DFT results

Task: estimate the r2SCAN meta-GGA result for a Zn atom (neighbours O at 1.93, 2.03 and 2.05 Å; H at 1.69 Å; nearest metal Zn at 3.06 Å; 1.69 Å from the defect) at interstitial H (charge -1; as H on metal; nearest metals Zn at 1.7 Å, Zn at 1.8 Å, In at 3.1 Å, In at 3.4 Å and Zn at 3.7 Å) in a-InGaZnO$_{4}$ (low density, 5.24 g/cc) (remark: such values missed their lab check; a learned potential made the glass; the structure isn't a minimum in HSE06; usually not the lowest form at this charge; includes a lasting rearrangement of the glass).
Answer: ⁶⁷Zn quadrupole coupling C_Q (eQV_zz/h) -19.2 MHz and EFG tensor asymmetry 0.59